Nb<sub>4</sub>Pd<sub>5</sub> (No. 139), neutral Pd<sub>Nb</sub> defect, 27-atom host supercell | r2SCAN+SOC | density of states within about 0.4 eV of the Fermi energy: 0.778 states/eV per atom
FeSi2 (Cmce), Zn substituting for Si (site 1 of 2), 1 in 16 | DFT-PBEsol (remark: doubtful) | total spin magnetic moment of the cell: 0.449 μ_B | maximum atom-resolved spin moment: 0.233 μ_B